Formula, Symmetry, Case, Functional, Remark, Result
Zn2SnO4, P4122, Y on Sn's site, DD-RSH-CAM, the host's gap may be too wide; this method missed its lab check, charge-state transition level (+1/-1) referenced to the VBM 1.89 eV; charge-state transition level (+1/-1) under the CBM 2.88 eV
monoclinic HfO2, "P2_1/c, monoclinic", "(C(O)–Sn(Hf)) defect complex, O site surrounded by 3 Hf atoms averaging 2.08 Å away, m_tot(q = +2) = 0 μB, m_tot(q = +1) = 1 μB, q = +2 not in its ground-state configuration", HSE, one charge is never the lowest (negative U), charge-state transition level (+2/+1) referenced to the VBM 2.30 eV; charge-state transition level (+2/+1) under the CBM 3.42 eV
HfZrO4, "Pc, monoclinic", "Sb(Hf) center, net magnetization 1 μB (q = 0), 0 μB (q = -1)", HSE, one charge is never the lowest (negative U), charge-state transition level (0/-1) referenced to the VBM 2.90 eV; charge-state transition level (0/-1) under the CBM 2.72 eV
2H-MoSe2, P63/mmc, interstitial Li, HSE06 + a hydrogenic model with r²SCAN's band mass, a lower state may be missing; this method missed its lab check, charge-state transition level (+1/0) referenced to the VBM 1.36 eV; charge-state transition level (+1/0) under the CBM 0.05 eV
α-quartz SiO2, "P3_221, trigonal", "(C(O)–P(Si)) defect complex, N↑ − N↓ equivalent to 1 μB at q = +2 and 2 μB at q = +1, higher-lying local minimum at q = +1", r²SCAN, one charge is never the lowest (negative U); it has rearranged away from the named sites; the pair isn't bound at some charges; this method missed its lab check, charge-state transition level (+2/+1) referenced to the VBM 2.50 eV; charge-state transition level (+2/+1) under the CBM 4.10 eV
cubic AlAs, -, "Mn(Al) center, lowest-energy configuration for each charge state", r²SCAN, not checked against measurements, "charge-state transition level (0/-1) referenced to the VBM 0.38 eV; pressure dependence of the (0/-1) level above EV, d(ET − EV)/dP 15 meV/GPa; rate of change with pressure of EC − ET for the (0/-1) level -35 meV/GPa"
Al2SbAs, "P-4m2, tetragonal", "Te(Sb) center, alloy with an ordered atomic arrangement", r²SCAN+rVV10 with HSE06 band edges + a hydrogenic model with r²SCAN's band mass, "spin-orbit coupling matters here, and is left out; this method missed its lab check", charge-state transition level (+1/0) referenced to the VBM 1.31 eV; charge-state transition level (+1/0) under the CBM 0.02 eV
Si2CN4, "Aea2, orthorhombic", Ir(Si) center, r²SCAN with HSE06 band edges, "spin-orbit coupling matters here, and is left out; less sure for a partly filled d or f shell; the host's gap may be too narrow", charge-state transition level (+1/0) referenced to the VBM 1.54 eV; charge-state transition level (+1/0) under the CBM 4.23 eV; charge-state transition level (0/-1) referenced to the VBM 2.74 eV; charge-state transition level (0/-1) under the CBM 3.04 eV; charge-state transition level (-1/-2) referenced to the VBM 4.18 eV; charge-state transition level (-1/-2) under the CBM 1.59 eV
CH on Se's site in free-standing monolayer 1T-SnSe2, -, -, dielectric-dependent range-separated hybrid r²SCAN, one charge is never the lowest in HSE06 (negative U); such values missed their lab check, charge-state transition level (+1/0) referenced to the VBM 1.37 eV; charge-state transition level (+1/0) under the CBM 0.99 eV; charge-state transition energy E(+1/0) on the absolute vacuum scale -5.68 eV; charge-state transition level (0/-1) referenced to the VBM 0.93 eV; charge-state transition level (0/-1) under the CBM 1.43 eV; charge-state transition energy E(0/-1) on the absolute vacuum scale -6.11 eV
4H-SiC, -, "(C(Si)–Va(Si)) defect complex, lowest-energy configuration for each charge state", DD-r²SCAN, the spin is unsure; not checked against measurements, "charge-state transition level (-1/-2) referenced to the VBM 2.53 eV; pressure dependence of the (-1/-2) level above EV, d(ET − EV)/dP 6 meV/GPa; rate of change with pressure of EC − ET for the (-1/-2) level -3 meV/GPa"
GaAl3P4, "P-43m, cubic", "B(P) center, alloy with an ordered atomic arrangement", r²SCAN with HSE06 band edges + a polaron self-interaction correction, may be too deep; a charge may not be stable, charge-state transition level (-1/-2) referenced to the VBM 1.25 eV; charge-state transition level (-1/-2) under the CBM 1.05 eV
orthorhombic Sb2S3, -, H(i) center, r²SCAN+rVV10 with HSE06 band edges, a lower state may be missing, charge-state transition level (+1/-1) referenced to the VBM 1.28 eV; charge-state transition level (+1/-1) under the CBM 0.55 eV
HfSiO4, "I4_1/amd, tetragonal", "(N(O)–Si(Hf)) defect complex, lowest-energy configuration for each charge state", HSE, not checked against measurements, "charge-state transition level (+1/0) referenced to the VBM 2.48 eV; pressure dependence of the (+1/0) level above EV, d(ET − EV)/dP -8 meV/GPa; rate of change with pressure of EC − ET for the (+1/0) level 33 meV/GPa"
monoclinic ZrO2, -, "(C(O)–Mg(Zr)) defect complex, lowest-energy configuration for each charge state", HSE, its two charges lie on unlike sites or axes; not checked against measurements, "charge-state transition level (+2/0) referenced to the VBM 3.59 eV; pressure dependence of the (+2/0) level above EV, d(ET − EV)/dP -2 meV/GPa; rate of change with pressure of EC − ET for the (+2/0) level -2 meV/GPa"
Ge4SeS3, P-1, "N on Se's site, an ordered alloy", r²SCAN+rVV10 with HSE06 band edges + a polaron self-interaction correction, may be too deep; this method missed its lab check, charge-state transition level (0/-1) referenced to the VBM 0.20 eV; charge-state transition level (0/-1) under the CBM 1.42 eV
MgAl2O4 spinel, Fd-3m, interstitial Li, HSE06 + a hydrogenic model with r²SCAN's band mass, a lower state may be missing; the host's gap may be too narrow; this method missed its lab check, charge-state transition level (+1/0) referenced to the VBM 7.10 eV; charge-state transition level (+1/0) under the CBM 0.08 eV
MgZnSe2, "P-4m2, tetragonal", "As(Zn) center, alloy with an ordered atomic arrangement", r²SCAN+rVV10 with HSE06 band edges, the host's gap may be too narrow, charge-state transition level (+1/0) referenced to the VBM 1.84 eV; charge-state transition level (+1/0) under the CBM 1.10 eV; charge-state transition level (0/-1) referenced to the VBM 2.37 eV; charge-state transition level (0/-1) under the CBM 0.57 eV
an extra Ru atom in amorphous As2Se3, -, mean over cells' lowest sites, PBEsol on r²SCAN geometries, not checked against measurements; a learned potential made the glass; the guest binds to a flaw of the glass in some cells; inside a band, charge-state transition level (+4/+2) referenced to the VBM -0.26 eV
InGaZnO4, "P2/m, monoclinic", "(O(i)–O(i)) defect complex, cation-ordered structure, total magnetic moment 1 μB for q = +1 and 0 μB for q = 0", DD-r²SCAN, one charge is never the lowest (negative U); the pair isn't bound at some charges, charge-state transition level (+1/0) referenced to the VBM 1.23 eV; charge-state transition level (+1/0) under the CBM 2.85 eV
MgZn3Se4, "P-43m, cubic", "Nb(Zn) center, alloy with an ordered atomic arrangement", HSE, less sure for a partly filled d or f shell; the host's gap may be too narrow, charge-state transition level (+2/+1) referenced to the VBM 0.63 eV; charge-state transition level (+2/+1) under the CBM 2.01 eV; charge-state transition level (+1/0) referenced to the VBM 2.32 eV; charge-state transition level (+1/0) under the CBM 0.32 eV
an adatom of Ni on free-standing monolayer PdS2 (pentagonal), -, -, r²SCAN+rVV10, the carrier is lower when delocalised; such values missed their lab check, charge-state transition level (+1/0) referenced to the VBM -0.73 eV; charge-state transition level (+1/0) under the CBM 2.16 eV; charge-state transition energy E(+1/0) on the absolute vacuum scale -6.48 eV
zinc-blende GaAs, -, "(Mg(Ga)–O(As)) defect complex, lowest-energy configuration for each charge state", DD-r²SCAN, -, "charge-state transition level (0/-1) referenced to the VBM 1.15 eV; pressure dependence of the (0/-1) level above EV, d(ET − EV)/dP -14 meV/GPa; rate of change with pressure of EC − ET for the (0/-1) level 127 meV/GPa"
rutile TiO2, -, "Tc(Ti) center, net magnetization 3 μB (q = 0), 2 μB (q = -1)", HSE, depends on the cell's size, charge-state transition level (0/-1) referenced to the VBM 2.95 eV; charge-state transition level (0/-1) under the CBM 0.47 eV
Ti substituting for S in free-standing monolayer 1T-HfS2, -, -, HSE, such values missed their lab check, charge-state transition level (+2/+1) referenced to the VBM 1.25 eV; charge-state transition level (+2/+1) under the CBM 0.94 eV; charge-state transition energy E(+2/+1) on the absolute vacuum scale -5.81 eV; charge-state transition level (-1/-2) referenced to the VBM 2.68 eV; charge-state transition level (-1/-2) under the CBM -0.50 eV; charge-state transition energy E(-1/-2) on the absolute vacuum scale -4.38 eV